Simulation summary

Formula & System & Method & Remark & Initial-state O 1s core-level shift (CLS) from the mean O binding energy in the defect-free film [eV] & Initial-state O 1s core-level binding energy shift relative to the same atom in the defect-free structure [eV] \\
\hline
InGaZnO$_{4}$ quenched into the amorphous state at 3 K ps⁻¹ & O atom (bonded to 2 In, 1 Ga and 1 Zn; 2.70 Å from the defect) at interstitial H (charge -1; as H on metal; nearest metals Ga at 1.7 Å, Zn at 1.8 Å, Ga at 2.5 Å, In at 2.9 Å and In at 3.2 Å) & r²SCAN & not checked against measurements; a learned potential made the glass; usually not the lowest form at this charge; without the cell's charged background, about 0.2 eV higher per unit of positive charge; with the core hole its sign may differ & -0.16 & -0.22 \\